Simulation summary

We ran HSE06 ΔSCF on r2SCAN+rVV10 geometries on a C atom (in C4H10AlO; bonded to H, O and 2 C) of the adsorbed product of the step O-H* + AlMe2(OiPr) → O-AlMe(OiPr)* + CH4 on OH/H-terminated Ge(100)-(2×1) (one of each per dimer, all OH on the same side of the dimer row) (surface coverage 0.78 nm⁻²) (remark: not checked against measurements; the product may have lower forms) and found that its core-level C 1s binding-energy shift (relative to C bonded to H, O and 2 C in gaseous AlMe2(OiPr)) is -1.28 eV.